Relaxed structures from a DFT study of an As vacancy near the interface of Al2O3 on In-terminated InAs(001)

They can include metastable forms and reference structures, such as a clean host or a free molecule. Learned potentials proposed many of the starting structures, and made any amorphous part.

A periodic cell (Al62As39H2In48O104, charge -1), relaxed in r2SCAN:
255
Lattice="12.2171 0 0 0 12.2171 0 -0.1269 -0.2775 28.9809" pbc="T T T"
In 3.279 5.47 0.022
In 2.682 0.186 0.331
In 6.317 8.759 0.51
In 11.946 9.038 0.499
In 6.152 3.011 0.621
In 8.956 6.139 0.554
In 9.247 11.846 0.647
As 1.39 4.199 1.439
As 4.459 7.331 1.64
As 1.471 10.579 1.778
As 10.758 1.349 1.907
As 4.407 1.495 1.863
As 7.418 10.613 1.991
As 7.563 4.587 2.119
As 10.645 7.415 2.072
In 0.095 5.811 3.247
In 3.038 8.984 3.211
In 2.873 3.027 3.336
In 9.192 2.961 3.377
In 9.078 9.06 3.409
In 5.921 12.174 3.443
In 5.931 6.065 3.492
In 0.058 12.077 3.455
As 1.537 7.452 4.776
As 7.611 1.421 4.851
As 10.736 4.448 4.905
As 4.435 4.463 4.926
As 7.543 7.57 4.941
As 4.483 10.505 4.871
As 10.656 10.574 4.899
As 1.522 1.433 4.954
In -0.008 8.979 6.332
In 6.076 2.948 6.372
In 9.144 6.023 6.38
In 3.039 12.074 6.441
In 9.127 12.118 6.427
In 12.164 2.899 6.485
In 2.987 6.027 6.469
In 6.076 9.101 6.482
As 4.647 1.356 7.916
As 7.583 4.501 7.878
As 10.665 7.548 7.923
As 1.479 10.525 7.894
As 10.621 1.401 7.993
As 1.478 4.458 7.957
As 4.567 7.532 7.966
As 7.629 10.609 7.996
In 3.075 2.894 9.373
In 9.076 3.008 9.458
In 6.086 5.988 9.494
In 12.119 5.955 9.464
In 3.077 9.105 9.457
In 9.217 9.126 9.532
In 12.17 12.016 9.462
In 6.177 -0.065 9.588
As 1.502 1.414 10.856
As 1.534 7.491 10.851
As 4.56 4.374 10.953
As 10.634 4.435 11.018
As 7.685 7.502 10.958
As 4.575 10.621 11.042
As 7.675 1.518 11.112
As 10.603 10.745 11.151
In -0.048 8.977 12.293
In 2.886 5.825 12.378
In 3.059 0.083 12.461
In 11.852 2.483 12.459
In 6.259 9.121 12.476
In 6.069 2.97 12.639
In 9.099 5.934 12.576
In 9.528 0.632 12.896
As 4.702 7.272 13.668
As 1.593 10.46 13.821
As 1.301 4.266 13.875
As 10.817 7.458 13.886
As 7.715 10.878 13.85
As 4.485 1.424 14.202
As 7.579 4.454 14.257
In 3.295 8.894 15.057
In 9.203 9.149 15.081
In 8.771 2.202 15.254
In 3.132 3.321 15.471
In -0.011 5.861 15.486
H 8.107 7.806 15.587
In 5.917 11.817 15.623
In 5.818 5.892 15.662
O 7.026 1.331 16.046
O 4.808 10.025 16.036
In 0.439 10.889 16.029
O 11.001 9.733 16.292
O 3.971 5.054 16.468
O 10.975 5.02 16.81
O 1.326 6.732 16.95
O 6.333 7.474 16.987
O 3.694 7.764 17.017
Al 5.135 8.742 17.206
O 1.27 0.082 17.348
O 2.377 2.65 17.318
O 8.899 2.579 17.336
O 8.484 9.687 17.387
Al 2.973 6.151 17.517
O 9.693 7.575 17.511
Al 7.938 7.957 17.582
O 1.512 9.734 17.584
O 8.135 5.277 17.748
Al 9.806 5.838 17.714
Al 7.196 1.306 17.789
O 11.457 1.809 17.794
Al 0.918 1.717 17.903
Al 10.523 9.127 17.872
O 5.999 0.007 17.982
Al 1.204 8.089 18.091
O 8.627 0.435 18.448
Al 8.189 3.711 18.471
O 5.719 9.582 18.599
Al 8.672 10.943 18.586
Al 1.847 11.17 18.575
Al 9.962 1.73 18.66
O 6.694 2.758 18.729
O 10.434 10.657 18.837
Al 2.925 3.173 18.938
O 2.589 4.916 18.927
O 11.858 8.385 18.896
Al 5.119 11.185 19.033
O 3.442 11.364 19.046
O 2.378 7.42 19.247
O 7.571 7.65 19.343
O 5.493 5.103 19.415
O 9.97 5.857 19.471
O 1.582 2.162 19.576
O 9.186 3.027 19.795
Al 6.329 6.482 19.909
Al 5.786 3.524 20.042
O 8.011 10.207 19.992
O 0.764 11.543 20
O 4.203 2.646 20.081
Al 6.559 9.127 20.214
Al 11.165 11.513 20.189
O 10.583 0.935 20.3
O 0.195 6.175 20.344
O 5.227 7.812 20.337
Al 1.904 5.701 20.402
O 11.512 3.396 20.509
Al 11.085 5.041 20.536
Al 3.509 7.937 20.501
Al 11.59 7.813 20.566
Al 9.001 6.619 20.794
O 5.541 10.743 20.797
Al 0.818 2.805 21.018
O 9.852 8.156 20.964
O 2.939 9.426 21.245
Al 10.057 2.398 21.331
O 7.412 6.069 21.264
Al 1.508 -0.046 21.525
O 3.055 6.535 21.465
Al 8.906 9.722 21.464
Al 4.199 1.651 21.637
O 6.667 3.576 21.578
O 1.701 4.237 21.559
O 10.579 10.538 21.563
O 3.268 0.089 21.666
O 5.894 1.076 21.656
O 10.063 5.536 21.866
Al 4.065 10.642 21.946
O 0.265 8.296 21.953
O 7.332 8.788 21.952
O 0.797 1.437 22.126
Al 6.574 11.731 22.247
O 8.735 1.671 22.317
O 8.248 11.157 22.374
Al 1.623 9.335 22.513
Al 7.044 2.173 22.605
O 0.819 10.944 22.557
Al 7.053 5.142 22.727
O 3.793 2.708 22.93
O 10.919 2.996 22.943
Al 3.999 6.421 22.932
O 5.24 5.172 22.976
Al 11.38 10.774 23.14
O 4.798 7.927 23.15
O 5.347 10.938 23.192
Al 1.473 4.594 23.338
Al 8.953 0.215 23.449
O 0.103 5.629 23.384
Al 6.508 8.15 23.399
O 10.82 0.239 23.518
O 8.433 4.338 23.525
Al 10.404 4.958 23.572
O 3.01 10.389 23.607
Al 12.022 1.736 23.659
O 7.137 0.598 23.79
Al -0.018 7.436 23.795
O 1.762 8.23 23.84
Al 4.756 3.742 23.908
O 2.818 5.585 24.022
O 7.191 6.612 23.989
O 6.306 2.86 24.177
O 11.45 9.361 24.188
O 1.037 3.167 24.274
O 10.446 6.729 24.294
Al 4.248 11.319 24.463
O 6.555 9.084 24.976
O 8.919 11.354 24.956
O 4.464 0.7 25.058
Al 8.326 3.639 25.135
Al 2.657 9.178 25.061
O 0.611 0.918 25.233
Al 6.469 1.298 25.333
O 10.053 4.156 25.345
O 4.485 4.534 25.54
Al 7.477 10.474 25.538
Al 3.385 5.959 25.708
O 0.355 7.522 25.682
Al 7.302 6.409 25.781
O 3.559 7.758 25.768
O 4.198 10.163 25.799
O 8.159 2.018 25.898
Al 1.295 2.479 25.872
Al 11.975 9.274 25.904
Al 10.435 6.902 26.024
O 1.423 10.155 25.997
O 7.24 4.632 26.167
Al 5.19 8.446 26.19
O 6.435 11.745 26.218
O 11.376 10.93 26.407
Al 0.673 11.791 26.406
O 8.734 7.12 26.491
Al 4.083 1.405 26.634
O 5.827 6.874 26.565
Al 9.695 11.188 26.556
O 5.626 2.257 26.708
O 2.752 2.404 26.729
Al 5.646 4.053 26.771
Al 10.886 4.045 26.875
O 10.726 8.44 26.939
O 8.421 9.973 26.932
O 0.167 3.141 27.02
O 2.28 5.654 27.05
O 11.392 5.725 27.07
Al 5.105 10.991 27.126
Al 0.749 6.606 27.163
Al 8.713 1.802 27.61
O 4.037 -0.012 27.748
O 9.501 0.23 27.709
O 5.508 9.411 27.732
Al 9.102 8.583 27.766
O 10.047 2.909 27.942
O 0.96 0.364 27.985
H 9.114 5.061 28.059
O 5.007 4.273 28.4
O 0.968 7.604 28.526
O 7.528 1.61 28.841
In 11.946 2.056 28.813
O 8.029 7.748 28.94
O 10.024 9.763 28.965

A periodic cell (Al62As39H2In48O104, charge -1), relaxed in r2SCAN:
255
Lattice="12.2171 0 0 0 12.2171 0 -0.1269 -0.2775 28.9809" pbc="T T T"
In 3.29 5.458 0.017
In 2.692 0.179 0.326
In 6.311 8.754 0.502
In 11.946 9.031 0.489
In 6.163 2.999 0.612
In 8.948 6.137 0.555
In 9.241 11.839 0.635
As 1.381 4.2 1.434
As 4.442 7.332 1.639
As 1.452 10.584 1.782
As 10.736 1.348 1.903
As 4.404 1.496 1.861
As 7.406 10.613 1.984
As 7.552 4.582 2.127
As 10.634 7.419 2.073
In 0.07 5.803 3.249
In 3 8.974 3.216
In 2.848 3.017 3.33
In 9.16 2.938 3.39
In 9.051 9.052 3.407
In 5.9 12.161 3.443
In 5.902 6.051 3.488
In 0.018 12.071 3.457
As 1.497 7.444 4.797
As 7.558 1.418 4.882
As 10.707 4.436 4.907
As 4.39 4.463 4.93
As 7.507 7.565 4.937
As 4.447 10.502 4.871
As 10.613 10.567 4.913
As 1.477 1.437 4.951
In 5.999 2.939 6.399
In 9.096 6 6.365
In 12.145 8.959 6.354
In 2.988 12.073 6.428
In 9.068 12.094 6.447
In 12.138 2.91 6.501
In 2.95 6.018 6.492
In 6.018 9.076 6.48
As 7.511 4.516 7.879
As 10.592 7.51 7.94
As 1.459 10.497 7.882
As 4.511 1.39 7.95
As 10.577 1.401 7.984
As 1.43 4.473 8.004
As 4.53 7.513 7.999
As 7.537 10.593 8.008
In 9.009 3.01 9.422
In 12.159 12.02 9.407
In 2.989 2.935 9.495
In 12.08 5.978 9.519
In 9.062 9.028 9.525
In 3.019 9.071 9.489
In 6.033 5.969 9.556
In 6.017 12.122 9.559
As 1.413 1.378 10.933
As 1.473 7.514 10.932
As 7.526 1.518 10.995
As 10.519 4.458 11.015
As 10.623 10.591 10.986
As 4.521 4.393 11.076
As 7.574 7.476 11.089
As 4.45 10.632 11.081
In 9.433 0.325 12.416
In 11.668 2.477 12.391
In 0.021 9.09 12.448
In 2.849 5.882 12.497
In 6.061 9.096 12.55
In 2.885 -0.023 12.604
In 6.066 2.921 12.71
In 9.079 5.936 12.698
As 7.688 10.849 13.803
As 1.241 4.182 13.891
As 10.851 7.48 13.925
As 4.356 7.517 13.959
As 1.203 10.797 14.101
As 4.492 1.346 14.221
As 7.653 4.32 14.326
In 9.232 9.216 15.107
In 9.16 1.987 15.402
In 3.119 3.224 15.456
In 0.025 5.851 15.5
H 8.169 7.828 15.534
In 2.857 9.275 15.491
In 5.824 5.917 15.597
In 5.975 11.785 15.67
O 7.291 1.207 16.018
In 11.592 11.999 15.976
O 4.734 10.049 16.116
O 10.964 9.937 16.267
O 4.016 4.944 16.402
O 10.967 5.129 16.849
O 6.383 7.515 16.888
O 1.416 6.649 16.958
O 1.2 0.055 17.224
Al 5.127 8.7 17.208
O 8.227 9.842 17.249
O 2.393 2.614 17.342
O 3.764 7.63 17.26
O 9.023 2.607 17.397
Al 3.057 6.012 17.474
O 1.762 9.588 17.463
O 9.694 7.738 17.556
Al 7.917 8.102 17.561
Al 9.788 5.963 17.726
Al 7.248 1.302 17.778
O 11.486 1.659 17.82
O 8.161 5.306 17.759
Al 10.742 9.171 17.823
O 5.997 0.043 17.944
Al 0.981 1.643 17.953
Al 1.357 8.019 18.095
Al 1.842 11.112 18.363
O 8.652 0.44 18.49
Al 8.252 3.743 18.481
Al 8.651 10.932 18.534
O 5.674 9.581 18.602
Al 9.982 1.728 18.736
O 6.751 2.77 18.692
O 10.417 10.637 18.8
O 2.644 4.896 18.931
O 11.992 8.414 18.863
O 3.403 11.437 18.936
Al 2.959 3.152 18.952
Al 5.081 11.199 18.977
O 7.543 7.703 19.293
O 5.542 5.107 19.404
O 2.312 7.396 19.416
O 9.99 5.896 19.474
O 1.623 2.134 19.606
O 9.21 3.046 19.845
Al 6.369 6.498 19.887
O 0.77 11.516 19.87
Al 5.835 3.526 20.019
O 8.027 10.201 19.961
O 4.257 2.639 20.066
Al 11.181 11.497 20.148
Al 6.556 9.143 20.19
O 10.608 0.925 20.324
O 0.205 6.151 20.335
Al 1.94 5.738 20.395
O 5.262 7.806 20.379
O 11.55 3.376 20.467
Al 11.103 5.019 20.498
Al 11.65 7.807 20.534
Al 3.547 7.915 20.543
Al 9.066 6.612 20.843
O 5.544 10.778 20.759
Al 0.848 2.81 21.036
O 9.901 8.154 20.953
O 7.458 6.081 21.244
O 2.989 9.426 21.249
Al 1.535 -0.055 21.394
Al 10.094 2.399 21.363
Al 8.927 9.723 21.43
O 3.118 6.497 21.502
O 10.602 10.531 21.525
O 3.292 0.097 21.61
Al 4.233 1.652 21.622
O 6.705 3.577 21.566
O 1.726 4.245 21.558
O 5.93 1.084 21.651
O 10.109 5.5 21.862
O 0.301 8.279 21.944
O 7.356 8.801 21.939
Al 4.086 10.667 21.92
O 0.833 1.406 22.096
Al 6.6 11.732 22.228
O 8.772 1.678 22.343
O 8.278 11.165 22.346
Al 1.657 9.34 22.493
O 0.847 10.941 22.453
Al 7.075 2.175 22.603
Al 7.093 5.143 22.707
O 3.833 2.705 22.92
O 10.988 2.984 22.927
O 5.293 5.164 22.997
Al 4.051 6.408 22.959
Al 11.424 10.773 23.09
O 4.832 7.918 23.203
O 5.362 10.942 23.168
Al 1.517 4.594 23.338
Al 8.983 0.203 23.441
O 0.138 5.621 23.41
Al 6.547 8.155 23.389
O 10.858 0.224 23.499
O 8.463 4.331 23.513
Al 12.079 1.705 23.639
Al 10.457 4.96 23.575
O 3.013 10.414 23.602
O 7.161 0.581 23.787
Al 0.02 7.44 23.781
O 1.788 8.24 23.831
Al 4.792 3.731 23.912
O 2.856 5.582 24.04
O 7.248 6.619 23.966
O 6.341 2.849 24.18
O 11.497 9.381 24.167
O 1.09 3.15 24.259
O 10.472 6.739 24.278
Al 4.266 11.324 24.445
O 8.948 11.35 24.949
O 6.59 9.088 24.967
O 4.495 0.699 25.057
Al 8.351 3.632 25.121
Al 2.678 9.186 25.054
O 0.643 0.91 25.227
Al 6.496 1.289 25.329
O 10.083 4.15 25.329
O 4.507 4.513 25.546
Al 7.502 10.479 25.53
Al 3.427 5.961 25.721
O 0.373 7.529 25.677
Al 7.329 6.404 25.756
O 3.561 7.766 25.784
O 4.229 10.163 25.776
O 8.186 2.014 25.896
Al 1.326 2.473 25.865
Al 11.996 9.281 25.89
Al 10.461 6.91 26.01
O 1.447 10.157 26
O 7.267 4.628 26.157
Al 5.208 8.444 26.157
O 6.461 11.744 26.221
O 11.399 10.93 26.411
Al 0.695 11.79 26.406
O 5.833 6.859 26.512
O 8.755 7.113 26.484
Al 4.111 1.395 26.636
Al 9.717 11.185 26.55
O 5.655 2.248 26.715
O 2.772 2.385 26.741
Al 5.675 4.045 26.769
Al 10.914 4.043 26.859
O 10.738 8.449 26.926
O 8.439 9.975 26.928
O 0.193 3.137 27.009
O 2.304 5.653 27.053
O 11.411 5.725 27.056
Al 5.126 10.98 27.114
Al 0.77 6.607 27.154
Al 8.735 1.8 27.605
O 4.057 -0.028 27.746
O 9.521 0.227 27.706
O 5.524 9.395 27.714
Al 9.108 8.575 27.754
O 10.072 2.91 27.93
O 0.968 0.362 27.99
H 9.12 5.049 28.07
O 5.029 4.272 28.397
O 0.971 7.592 28.531
O 7.555 1.61 28.844
In 11.957 2.057 28.808
O 8.021 7.741 28.924
O 10.019 9.748 28.97

A periodic cell (Al62As39H2In48O104, net moment 1 μB), relaxed in r2SCAN:
255
Lattice="12.2171 0 0 0 12.2171 0 -0.1269 -0.2775 28.9809" pbc="T T T"
In 3.277 5.464 0.019
In 2.681 0.186 0.326
In 8.948 6.139 0.549
In 6.308 8.753 0.507
In 11.935 9.04 0.485
In 6.15 2.999 0.608
In 9.224 11.855 0.637
As 1.38 4.201 1.44
As 4.447 7.328 1.643
As 1.458 10.58 1.773
As 10.735 1.351 1.909
As 4.401 1.495 1.863
As 7.405 10.61 1.992
As 7.551 4.583 2.113
As 10.637 7.417 2.066
In 0.084 5.813 3.239
In 3.016 8.98 3.204
In 2.86 3.025 3.329
In 9.171 2.962 3.379
In 9.064 9.054 3.398
In 0.036 12.073 3.443
In 5.903 12.167 3.44
In 5.918 6.055 3.485
As 1.516 7.453 4.787
As 1.495 1.433 4.944
As 7.581 1.423 4.86
As 4.416 4.461 4.93
As 10.717 4.456 4.904
As 7.53 7.563 4.939
As 4.457 10.503 4.873
As 10.638 10.566 4.899
In 12.183 8.974 6.34
In 6.039 2.942 6.382
In 9.128 6.023 6.382
In 3.001 12.073 6.426
In 9.1 12.107 6.41
In 12.144 2.903 6.468
In 2.969 6.024 6.469
In 6.05 9.09 6.465
As 4.574 1.363 7.927
As 7.575 4.485 7.881
As 1.444 10.537 7.907
As 10.601 1.396 7.975
As 1.449 4.454 7.963
As 4.547 7.53 7.971
As 10.641 7.549 7.951
As 7.593 10.607 7.987
In 3.011 2.893 9.408
In 9.056 2.969 9.448
In 3.046 9.106 9.444
In 6.107 -0.082 9.549
In 12.107 5.948 9.475
In 6.077 5.977 9.475
In 9.17 9.136 9.528
In 12.137 12.044 9.46
As 1.442 1.4 10.938
As 4.54 4.376 10.944
As 1.51 7.505 10.858
As 10.587 4.418 11.024
As 7.669 7.489 10.957
As 4.536 10.615 11.045
As 7.601 1.49 11.071
As 10.587 10.753 11.158
In -0.05 8.994 12.32
In 2.941 5.893 12.367
In 6.194 9.069 12.444
In 3.042 0.056 12.505
In 11.947 2.686 12.556
In 6.03 2.953 12.621
In 9.093 5.945 12.584
In 9.249 0.351 12.851
As 4.759 7.221 13.736
As 1.393 4.373 13.917
As 10.819 7.452 13.887
As 1.609 10.423 13.852
As 7.603 10.745 13.926
As 4.476 1.428 14.224
As 7.569 4.429 14.222
In 3.306 8.844 15.086
In 9.215 9.108 15.12
In 8.826 2.247 15.197
In 3.166 3.337 15.509
In 0.01 5.901 15.509
H 8.125 7.755 15.611
In 5.866 11.828 15.664
In 5.898 5.84 15.774
O 7.141 1.261 15.973
O 4.796 10.017 16.047
In 0.458 10.89 16.055
O 11.024 9.719 16.295
O 4.012 5.052 16.516
O 10.98 5.021 16.788
O 1.352 6.744 16.962
O 6.351 7.485 17.015
O 3.714 7.763 17.048
Al 5.149 8.751 17.229
O 8.918 2.569 17.293
O 2.383 2.658 17.327
O 1.292 0.087 17.357
O 8.505 9.689 17.377
O 9.714 7.579 17.525
Al 2.995 6.155 17.557
Al 7.957 7.965 17.605
O 1.537 9.741 17.599
Al 7.246 1.313 17.73
O 8.136 5.267 17.667
Al 9.809 5.837 17.694
O 11.466 1.803 17.768
O 5.995 0.046 17.926
Al 0.927 1.72 17.91
Al 10.558 9.125 17.885
Al 1.228 8.098 18.109
O 8.643 0.43 18.429
Al 8.209 3.713 18.434
Al 9.98 1.721 18.65
O 5.774 9.617 18.587
Al 8.704 10.94 18.582
Al 1.875 11.179 18.588
O 6.708 2.761 18.671
O 10.463 10.661 18.832
O 2.594 4.918 18.943
O 11.882 8.391 18.907
Al 2.929 3.177 18.952
Al 5.153 11.214 19.022
O 3.476 11.377 19.034
O 2.391 7.415 19.26
O 5.529 5.105 19.385
O 7.597 7.638 19.357
O 9.932 5.814 19.453
O 1.583 2.169 19.582
O 9.188 3.011 19.76
Al 6.33 6.49 19.921
Al 5.812 3.519 20.012
O 8.038 10.205 19.984
O 0.787 11.549 20.005
O 4.224 2.648 20.069
Al 6.574 9.144 20.219
Al 11.188 11.512 20.194
O 10.598 0.934 20.286
O 0.185 6.178 20.334
O 5.232 7.832 20.307
Al 1.898 5.705 20.414
O 11.508 3.399 20.489
Al 11.075 5.044 20.526
Al 3.517 7.94 20.519
Al 11.606 7.822 20.58
Al 8.994 6.627 20.779
O 5.563 10.759 20.787
O 9.865 8.155 20.95
Al 0.809 2.811 21.024
O 2.948 9.436 21.242
Al 10.062 2.397 21.318
O 7.408 6.082 21.275
Al 1.52 -0.038 21.537
O 3.062 6.532 21.47
Al 8.921 9.726 21.465
O 5.904 1.083 21.649
Al 4.211 1.661 21.633
O 6.681 3.579 21.555
O 1.692 4.243 21.562
O 10.595 10.536 21.563
O 3.28 0.097 21.659
O 10.062 5.548 21.857
O 7.342 8.794 21.948
Al 4.079 10.653 21.936
O 0.286 8.301 21.958
O 0.802 1.442 22.129
O 8.743 1.673 22.304
Al 6.587 11.743 22.251
O 8.26 11.162 22.367
Al 1.641 9.346 22.525
Al 7.054 2.183 22.595
O 0.827 10.95 22.564
Al 7.056 5.146 22.731
O 3.793 2.714 22.923
O 10.93 2.999 22.924
Al 4.004 6.419 22.939
O 5.244 5.17 22.973
O 4.809 7.927 23.121
Al 11.389 10.778 23.146
O 5.356 10.943 23.185
Al 1.471 4.598 23.344
Al 8.961 0.22 23.445
O 0.103 5.638 23.382
Al 6.515 8.151 23.396
O 10.825 0.243 23.516
O 8.437 4.337 23.519
Al 10.406 4.972 23.566
O 3.019 10.392 23.604
Al 12.025 1.742 23.66
O 7.146 0.604 23.782
Al -0.011 7.443 23.801
O 1.77 8.235 23.849
Al 4.757 3.742 23.908
O 2.818 5.586 24.024
O 7.192 6.614 23.994
O 6.309 2.864 24.166
O 11.458 9.362 24.191
O 1.032 3.172 24.279
O 10.448 6.737 24.296
Al 4.257 11.321 24.459
O 8.922 11.354 24.95
O 6.556 9.086 24.972
O 4.472 0.705 25.052
Al 8.333 3.643 25.132
Al 2.666 9.183 25.07
O 0.612 0.921 25.234
Al 6.472 1.302 25.326
O 10.06 4.158 25.338
O 4.49 4.539 25.539
Al 7.48 10.476 25.534
Al 3.385 5.959 25.71
O 0.356 7.523 25.688
Al 7.309 6.413 25.785
O 3.572 7.757 25.762
O 4.202 10.167 25.797
O 8.161 2.021 25.892
Al 1.295 2.481 25.876
Al 11.98 9.277 25.908
Al 10.441 6.908 26.027
O 1.428 10.158 26.002
O 7.245 4.634 26.165
Al 5.199 8.447 26.194
O 6.438 11.748 26.211
O 11.379 10.932 26.407
Al 0.675 11.795 26.407
O 8.74 7.125 26.495
Al 4.087 1.409 26.629
O 5.839 6.879 26.578
Al 9.697 11.191 26.55
O 5.631 2.261 26.704
O 2.755 2.408 26.727
Al 5.65 4.058 26.769
Al 10.887 4.047 26.871
O 8.424 9.976 26.928
O 0.167 3.142 27.026
O 10.732 8.444 26.951
O 2.281 5.656 27.052
O 11.39 5.726 27.072
Al 5.109 10.996 27.124
Al 0.748 6.605 27.169
Al 8.711 1.801 27.603
O 4.04 -0.008 27.746
O 9.508 0.234 27.704
O 5.51 9.416 27.734
Al 9.099 8.587 27.768
O 10.042 2.913 27.938
O 0.956 0.367 27.989
H 9.1 5.055 28.058
O 5.008 4.271 28.4
O 0.967 7.597 28.537
O 7.531 1.594 28.839
In 11.931 2.052 28.811
O 8.024 7.75 28.943
O 10.01 9.767 28.974
